First-principles data

Measurements on CdSe (P63mc) find a band gap of 1.7 eV (bulk). With vdW-DF3-opt1, we obtain for wurtzite CdSe [#186] a calculated band gap of 0.39 eV.

With HSE06, we obtain for Sc2ZnIn [#123] (+2.25% shear deformation between [100] and [001]) a calculated band gap of 0.00 eV.

In the lab, Ag0.25Zn0.75 (alloy, P63/mmc) shows a band gap of 0 eV (a metal, no gap). Calculations on Zn3Ag [Cmmm] with PBEsol yield a calculated band gap of 0.00 eV.

Calculations on FrMnCl3 [#194] with vdW-DF-cx+U+SOC (remark: not the ground state) yield a calculated band gap of 3.50 eV.

Calculations on CoN [F-43m] (-4.5% uniaxial strain along [110]) with r2SCAN yield a calculated band gap of 0.00 eV.

Experimentally, unstrained AlP (phase not stated) has a band gap of 2.45 eV (approximate). With DSH, we obtain for wurtzite AlP (under biaxial strain of +2% in the (0001) plane, other dimensions fixed) a calculated band gap of 2.77 eV.

With HSE06, we obtain for Cs2PdH6 [#225] (under 3 GPa pressure) a calculated band gap of 4.18 eV.

With HSE06, we obtain for CaMgPH [#166] (-1% isotropic strain within the (11-20) plane) a calculated band gap of 2.01 eV.

With HSE06, we obtain for Hg8SeTe7 [#115] (same cell size and shape as Cd8SeTe7) a calculated band gap of 0.00 eV.

Calculations on HfMoGe [Pnma] (+4.5% biaxial strain in the (100) plane, other dimensions held) with WC yield a calculated band gap of 0.00 eV.

With LDA, we obtain for YPdAs [#186] a calculated band gap of 0.00 eV.

With vdW-DF2, we obtain for HfTi3Mo2Pt2 [I4mm] (+1.2% biaxial strain in the (110) plane) a calculated band gap of 0.00 eV.

With WC, we obtain for Ti2AlO [P63/mmc] a calculated band gap of 0.00 eV.

Calculations on L12 TaRh3 [#221] with LDA (VWN) yield a calculated band gap of 0.00 eV.

Calculations on Re2SSeTe2 [R3m] with TASK yield a calculated band gap of 0.00 eV.

Calculations on In3GaAsPSb2 [Cm] (-1% biaxial strain in the (001) plane) with HISS yield a calculated band gap of 0.52 eV.